Calculated properties

When H2 adsorbed on methylated amorphous SiO2 (a model of SiOCH), with 2.8 Si-CH3 and 1.4 OH per nm², carrying the product of O-H* + Ru(acac)2(CO)2 → O-Ru(acac)(CO)2* + Hacac (1.45 nm² cell, gas at 10 Pa) is calculated with transition-state theory on optB88-vdW//r²SCAN+rVV10 (remark: not checked against measurements; one patch of a glass that a learned potential made; the slab may have a lower form), the log10 of the equilibrium fractional coverage by the intact molecule, ignoring reactions (250 °C) is -7.9.
When MoOF4 adsorbed on a full inhibitor layer of acetic acid (bound by AcOH → C2H3O* + O* + ½ H2; 3.9 per nm²) on clean Mo(110) surface (1.54 nm² cell, gas at 10 Pa) is calculated with transition-state theory on optB88-vdW//r²SCAN+rVV10 (remark: not checked against measurements; with estimated vibrations), the log10 of the equilibrium fractional coverage by the intact molecule, ignoring reactions (400 °C) is -1.7.